At the r2SCAN + spin-orbit coupling level, ordered Mg0.25Hg0.25Cd0.5S in I-42m, no. 121 shows an a-axis electrical conductivity per relaxation time σ/τ of the undoped material at 900 K of 0.00030 ×10¹⁸ per Ω m s and an undoped electrical conductivity over relaxation time along the c axis at 900 K of 0.00028 ×10¹⁸ per Ω m s.

At the HSE06 + spin-orbit coupling level, hexagonal sodium bismuthide in P6_3/mmc, no. 194 shows an a-axis electrical conductivity per relaxation time σ/τ of the undoped material at 300 K of 0.80 ×10¹⁸ per Ω m s, an a-axis electrical conductivity per relaxation time σ/τ of the undoped material at 600 K of 2.1 ×10¹⁸ per Ω m s, an a-axis electrical conductivity per relaxation time σ/τ of the undoped material at 900 K of 3.6 ×10¹⁸ per Ω m s, an undoped electrical conductivity over relaxation time along the c axis at 300 K of 0.34 ×10¹⁸ per Ω m s, an undoped electrical conductivity over relaxation time along the c axis at 600 K of 1.3 ×10¹⁸ per Ω m s and an undoped electrical conductivity over relaxation time along the c axis at 900 K of 2.6 ×10¹⁸ per Ω m s.

At the HSE06 + spin-orbit coupling level, Na2MgPb in P6_3/mmc, no. 194 shows an a-axis electrical conductivity per relaxation time σ/τ of the undoped material at 300 K of 23 ×10¹⁸ per Ω m s, an a-axis electrical conductivity per relaxation time σ/τ of the undoped material at 600 K of 25 ×10¹⁸ per Ω m s, an a-axis electrical conductivity per relaxation time σ/τ of the undoped material at 900 K of 28 ×10¹⁸ per Ω m s, an undoped electrical conductivity over relaxation time along the c axis at 300 K of 5.0 ×10¹⁸ per Ω m s, an undoped electrical conductivity over relaxation time along the c axis at 600 K of 6.2 ×10¹⁸ per Ω m s and an undoped electrical conductivity over relaxation time along the c axis at 900 K of 8.6 ×10¹⁸ per Ω m s.

According to r2SCAN + spin-orbit coupling, BaAg2SnSe4 in I222 (remark: The undoped crystal's own electrons and holes change the coefficient by 10 μV/K or more up to 10¹⁸ per cm³ at 600 K and up to 10¹⁹ at 900 K, and the second set's often at heavier doping and lower temperature too. Those values hang on the gap, and on giving electrons and holes the same relaxation time. r2SCAN usually makes a gap too narrow. HSE06 gives these bands a gap of 0.88 eV) has an undoped electrical conductivity over relaxation time along the c axis at 300 K of 0.00014 ×10¹⁸ per Ω m s, an undoped electrical conductivity over relaxation time along the c axis at 600 K of 0.023 ×10¹⁸ per Ω m s and an undoped electrical conductivity over relaxation time along the c axis at 900 K of 0.17 ×10¹⁸ per Ω m s.

According to r2SCAN + spin-orbit coupling, lutetium tritelluride in Cmcm, no. 63 (remark: The undoped crystal's own electrons and holes change the coefficient by 10 μV/K or more up to 10²⁰ per cm³ at 300 K, up to 10²¹ at 600 K and up to 10²¹ at 900 K, and the second set's often at heavier doping and lower temperature too. Those values, of which some even have their sign reversed, hang on the overlap, and on giving electrons and holes the same relaxation time. r2SCAN can close a real gap) has a σ/τ at zero doping and T = 300 K of 710 ×10¹⁸ per Ω m s, a σ/τ at zero doping and T = 600 K of 720 ×10¹⁸ per Ω m s and a σ/τ at zero doping and T = 900 K of 720 ×10¹⁸ per Ω m s.

According to r2SCAN + spin-orbit coupling, strontium zirconium selenide in Pnma, no. 62 (remark: The undoped crystal's own electrons and holes change the coefficient by 10 μV/K or more up to 10¹⁸ per cm³ at 600 K and up to 10¹⁹ at 900 K, and the second set's often at heavier doping and lower temperature too. Those values hang on the gap, and on giving electrons and holes the same relaxation time. r2SCAN usually makes a gap too narrow. HSE06 gives these bands a gap of 0.69 eV) has an undoped electrical conductivity over relaxation time along the c axis at 300 K of 0.00037 ×10¹⁸ per Ω m s, an undoped electrical conductivity over relaxation time along the c axis at 600 K of 0.032 ×10¹⁸ per Ω m s and an undoped electrical conductivity over relaxation time along the c axis at 900 K of 0.16 ×10¹⁸ per Ω m s.

At the r2SCAN + spin-orbit coupling level, Cu2SiO3 in Cmc2_1, no. 36 shows an a-axis electrical conductivity per relaxation time σ/τ of the undoped material at 900 K of 0.00050 ×10¹⁸ per Ω m s, a b-axis electrical conductivity per relaxation time σ/τ of the undoped material at 900 K of 0.00043 ×10¹⁸ per Ω m s and an undoped electrical conductivity over relaxation time along the c axis at 900 K of 0.00029 ×10¹⁸ per Ω m s.

At the HSE06 + spin-orbit coupling level, ordered GaSb0.75As0.25 in I-42m, no. 121 shows an a-axis electrical conductivity per relaxation time σ/τ of the undoped material at 600 K of 0.0030 ×10¹⁸ per Ω m s, an a-axis electrical conductivity per relaxation time σ/τ of the undoped material at 900 K of 0.066 ×10¹⁸ per Ω m s, an undoped electrical conductivity over relaxation time along the c axis at 600 K of 0.0029 ×10¹⁸ per Ω m s and an undoped electrical conductivity over relaxation time along the c axis at 900 K of 0.060 ×10¹⁸ per Ω m s.

At the r2SCAN + spin-orbit coupling level, klockmannite copper(II) selenide (remark: The undoped crystal's own electrons and holes change the coefficient by 10 μV/K or more up to 10²¹ per cm³ at 300 K, up to 10²¹ at 600 K and up to 10²¹ at 900 K, and the second set's often at heavier doping and lower temperature too. Those values hang on the overlap, and on giving electrons and holes the same relaxation time. r2SCAN can close a real gap) shows a σ/τ at zero doping and T = 300 K of 220 ×10¹⁸ per Ω m s, a σ/τ at zero doping and T = 600 K of 210 ×10¹⁸ per Ω m s and a σ/τ at zero doping and T = 900 K of 210 ×10¹⁸ per Ω m s.

According to HSE06 + spin-orbit coupling, Ca2AgSi3 in Fmmm, no. 69 has an undoped electrical conductivity over relaxation time along the c axis at 300 K of 75 ×10¹⁸ per Ω m s, an undoped electrical conductivity over relaxation time along the c axis at 600 K of 75 ×10¹⁸ per Ω m s and an undoped electrical conductivity over relaxation time along the c axis at 900 K of 76 ×10¹⁸ per Ω m s.

According to r2SCAN + spin-orbit coupling, Ge2Sb2Se5 in P-3m1, no. 164 (remark: The undoped crystal's own electrons and holes change the coefficient by 10 μV/K or more up to 10²⁰ per cm³ at 300 K, up to 10²⁰ at 600 K and up to 10²⁰ at 900 K, and the second set's often at heavier doping and lower temperature too. Those values, of which some even have their sign reversed, hang on the overlap, and on giving electrons and holes the same relaxation time. r2SCAN can close a real gap. HSE06 gives these bands no gap) has an a-axis electrical conductivity per relaxation time σ/τ of the undoped material at 300 K of 11 ×10¹⁸ per Ω m s, an a-axis electrical conductivity per relaxation time σ/τ of the undoped material at 600 K of 17 ×10¹⁸ per Ω m s, an a-axis electrical conductivity per relaxation time σ/τ of the undoped material at 900 K of 22 ×10¹⁸ per Ω m s, an undoped electrical conductivity over relaxation time along the c axis at 300 K of 8.4 ×10¹⁸ per Ω m s, an undoped electrical conductivity over relaxation time along the c axis at 600 K of 11 ×10¹⁸ per Ω m s and an undoped electrical conductivity over relaxation time along the c axis at 900 K of 13 ×10¹⁸ per Ω m s.

At the r2SCAN + spin-orbit coupling level, AgAuS in P2_1/m, no. 11 (remark: The undoped crystal's own electrons and holes change the coefficient by 10 μV/K or more up to 10¹⁸ per cm³ at 600 K and up to 10¹⁹ at 900 K, and the second set's often at heavier doping and lower temperature too. Those values, of which some even have their sign reversed, hang on the gap, and on giving electrons and holes the same relaxation time. r2SCAN usually makes a gap too narrow. HSE06 gives these bands a gap of 0.75 eV) shows a σ/τ at zero doping and T = 300 K of 0.0012 ×10¹⁸ per Ω m s, a σ/τ at zero doping and T = 600 K of 0.12 ×10¹⁸ per Ω m s and a σ/τ at zero doping and T = 900 K of 0.68 ×10¹⁸ per Ω m s.

According to r2SCAN + spin-orbit coupling, BaIn2 in Imma, no. 74 (remark: The undoped crystal's own electrons and holes change the coefficient by 10 μV/K or more up to 10²¹ per cm³ at 300 K, up to 10²¹ at 600 K and up to 10²¹ at 900 K, and the second set's often at heavier doping and lower temperature too. Those values hang on the overlap, and on giving electrons and holes the same relaxation time. r2SCAN can close a real gap. HSE06 gives these bands no gap) has a σ/τ at zero doping and T = 300 K of 92 ×10¹⁸ per Ω m s, a σ/τ at zero doping and T = 600 K of 93 ×10¹⁸ per Ω m s and a σ/τ at zero doping and T = 900 K of 95 ×10¹⁸ per Ω m s.

At the r2SCAN + spin-orbit coupling level, ZnSn2O5 in Cmcm, no. 63 shows an a-axis electrical conductivity per relaxation time σ/τ of the undoped material at 900 K of 0.00042 ×10¹⁸ per Ω m s, a b-axis electrical conductivity per relaxation time σ/τ of the undoped material at 900 K of 0.00042 ×10¹⁸ per Ω m s and an undoped electrical conductivity over relaxation time along the c axis at 900 K of 0.00067 ×10¹⁸ per Ω m s.

At the r2SCAN + spin-orbit coupling level, BiInTe3 in P21/m (remark: The undoped crystal's own electrons and holes change the coefficient by 10 μV/K or more up to 10¹⁹ per cm³ at 300 K, up to 10²⁰ at 600 K and up to 10²⁰ at 900 K, and the second set's often at heavier doping and lower temperature too. Those values, of which some even have their sign reversed, hang on the gap, and on giving electrons and holes the same relaxation time. r2SCAN usually makes a gap too narrow. HSE06 gives these bands a gap of 0.24 eV) shows a σ/τ (no doping, third principal direction, T = 300 K) of 0.029 ×10¹⁸ per Ω m s, a σ/τ (no doping, third principal direction, T = 600 K) of 0.18 ×10¹⁸ per Ω m s and a σ/τ (no doping, third principal direction, T = 900 K) of 0.31 ×10¹⁸ per Ω m s.

According to r2SCAN + spin-orbit coupling, La2N2Se in C2/c, no. 15 (remark: The undoped crystal's own electrons and holes change the coefficient by 10 μV/K or more up to 10¹⁹ per cm³ at 900 K, and the second set's often at heavier doping and lower temperature too. Those values hang on the gap, and on giving electrons and holes the same relaxation time. r2SCAN usually makes a gap too narrow. HSE06 gives these bands a gap of 1.28 eV) has a σ/τ at zero doping and T = 600 K of 0.0023 ×10¹⁸ per Ω m s and a σ/τ at zero doping and T = 900 K of 0.075 ×10¹⁸ per Ω m s.

At the r2SCAN + spin-orbit coupling level, Cu2MgTiSe4 in I-42m, no. 121 (remark: The undoped crystal's own electrons and holes change the coefficient by 10 μV/K or more up to 10¹⁸ per cm³ at 600 K and up to 10¹⁹ at 900 K, and the second set's often at heavier doping and lower temperature too. Those values hang on the gap, and on giving electrons and holes the same relaxation time. r2SCAN usually makes a gap too narrow. HSE06 gives these bands a gap of 1.71 eV) shows an a-axis electrical conductivity per relaxation time σ/τ of the undoped material at 600 K of 0.0019 ×10¹⁸ per Ω m s, an a-axis electrical conductivity per relaxation time σ/τ of the undoped material at 900 K of 0.062 ×10¹⁸ per Ω m s, an undoped electrical conductivity over relaxation time along the c axis at 600 K of 0.0025 ×10¹⁸ per Ω m s and an undoped electrical conductivity over relaxation time along the c axis at 900 K of 0.067 ×10¹⁸ per Ω m s.

According to HSE06 + spin-orbit coupling, TlAgS in Pnma has a σ/τ at zero doping and T = 600 K of 0.00040 ×10¹⁸ per Ω m s and a σ/τ at zero doping and T = 900 K of 0.017 ×10¹⁸ per Ω m s.

At the HSE06 + spin-orbit coupling level, Th2B2C3 in Pnnm, no. 58 shows an a-axis electrical conductivity per relaxation time σ/τ of the undoped material at 300 K of 400 ×10¹⁸ per Ω m s, an a-axis electrical conductivity per relaxation time σ/τ of the undoped material at 600 K of 410 ×10¹⁸ per Ω m s, an a-axis electrical conductivity per relaxation time σ/τ of the undoped material at 900 K of 410 ×10¹⁸ per Ω m s, a b-axis electrical conductivity per relaxation time σ/τ of the undoped material at 300 K of 42 ×10¹⁸ per Ω m s, a b-axis electrical conductivity per relaxation time σ/τ of the undoped material at 600 K of 42 ×10¹⁸ per Ω m s and a b-axis electrical conductivity per relaxation time σ/τ of the undoped material at 900 K of 44 ×10¹⁸ per Ω m s.

At the r2SCAN + spin-orbit coupling level, cubic cesium lead chloride in Pm-3m, no. 221 shows a σ/τ at zero doping and T = 600 K of 5.2e-05 ×10¹⁸ per Ω m s and a σ/τ at zero doping and T = 900 K of 0.0030 ×10¹⁸ per Ω m s.

According to r2SCAN + spin-orbit coupling, LuAsSe in Pnma (remark: The undoped crystal's own electrons and holes change the coefficient by 10 μV/K or more up to 10¹⁹ per cm³ at 300 K, up to 10²⁰ at 600 K and up to 10²⁰ at 900 K, and the second set's often at heavier doping and lower temperature too. Those values, of which some even have their sign reversed, hang on the gap, and on giving electrons and holes the same relaxation time. r2SCAN usually makes a gap too narrow) has an a-axis electrical conductivity per relaxation time σ/τ of the undoped material at 300 K of 0.18 ×10¹⁸ per Ω m s, an a-axis electrical conductivity per relaxation time σ/τ of the undoped material at 600 K of 0.93 ×10¹⁸ per Ω m s, an a-axis electrical conductivity per relaxation time σ/τ of the undoped material at 900 K of 2.2 ×10¹⁸ per Ω m s, a b-axis electrical conductivity per relaxation time σ/τ of the undoped material at 300 K of 6.3 ×10¹⁸ per Ω m s, a b-axis electrical conductivity per relaxation time σ/τ of the undoped material at 600 K of 23 ×10¹⁸ per Ω m s and a b-axis electrical conductivity per relaxation time σ/τ of the undoped material at 900 K of 48 ×10¹⁸ per Ω m s.

According to r2SCAN + spin-orbit coupling, Hf2Ni2GaBi in I-42d, no. 122 (remark: The undoped crystal's own electrons and holes change the coefficient by 10 μV/K or more up to 10¹⁹ per cm³ at 600 K and up to 10²⁰ at 900 K, and the second set's often at heavier doping and lower temperature too. Those values, of which some even have their sign reversed, hang on the gap, and on giving electrons and holes the same relaxation time. HSE06 gives these bands a gap of 0.42 eV) has an a-axis electrical conductivity per relaxation time σ/τ of the undoped material at 300 K of 0.00061 ×10¹⁸ per Ω m s, an a-axis electrical conductivity per relaxation time σ/τ of the undoped material at 600 K of 0.14 ×10¹⁸ per Ω m s, an a-axis electrical conductivity per relaxation time σ/τ of the undoped material at 900 K of 1.1 ×10¹⁸ per Ω m s, an undoped electrical conductivity over relaxation time along the c axis at 300 K of 0.00034 ×10¹⁸ per Ω m s, an undoped electrical conductivity over relaxation time along the c axis at 600 K of 0.10 ×10¹⁸ per Ω m s and an undoped electrical conductivity over relaxation time along the c axis at 900 K of 0.90 ×10¹⁸ per Ω m s.

According to r2SCAN + spin-orbit coupling, zinc oxide in P6_3mc, no. 186 (remark: The undoped crystal's own electrons and holes change the coefficient by 10 μV/K or more up to 10¹⁸ per cm³ at 900 K, and the second set's often at heavier doping and lower temperature too. Those values hang on the gap, and on giving electrons and holes the same relaxation time. r2SCAN usually makes a gap too narrow. HSE06 gives these bands a gap of 2.42 eV) has a σ/τ at zero doping and T = 600 K of 0.00012 ×10¹⁸ per Ω m s and a σ/τ at zero doping and T = 900 K of 0.0086 ×10¹⁸ per Ω m s.

According to r2SCAN + spin-orbit coupling, BaPd(SO4)2 in C2/m, no. 12 (remark: The undoped crystal's own electrons and holes change the coefficient by 10 μV/K or more up to 10¹⁸ per cm³ at 900 K, and the second set's often at heavier doping and lower temperature too. Those values hang on the gap, and on giving electrons and holes the same relaxation time. r2SCAN usually makes a gap too narrow. HSE06 gives these bands a gap of 3.32 eV; The holes are so heavy that they may hop rather than move in bands, which the calculation assumes) has a σ/τ at zero doping and T = 900 K of 0.0010 ×10¹⁸ per Ω m s.